Calculated properties

Calculations on LiCa$_{2}$LaTi$_{4}$O$_{12}$ in #139 with SevenNet-l3i5 (machine-learned potential) yield an energy of formation of -3.04 eV/atom. With PBE, we obtain for In$_{4}$Al$_{3}$P$_{3}$As$_{4}$ in #160 an energy of formation of -0.37 eV/atom. With PBE, we obtain for La$_{2}$Mn$_{3}$Ir$_{3}$Ge$_{4}$ in #10 (remark: doubtful: it includes the strain energy of another functional's geometry) an energy of formation of -0.48 eV/atom. With r2SCAN, we obtain for ordered Zr$_{0.25}$Ti$_{0.75}$Si in #25 (remark: doubtful: it includes the strain energy of another functional's geometry) an energy of formation of -0.50 eV/atom. Calculations on Ba2SiNbS6 in P-3m1 with MACE-MPA-0 (machine-learned potential) yield an energy of formation of -1.24 eV/atom. Calculations on Mg$_{3}$NF$_{3}$ in #221 with PBE yield an energy of formation of -2.53 eV/atom. With PBE, we obtain for BaPd$_{2}$CSe in #99 (remark: doubtful: it includes the strain energy of another functional's geometry) an energy of formation of -0.15 eV/atom. With PBEsol, we obtain for Pb2BiNbO6 in P4/mmm an energy of formation of -1.48 eV/atom.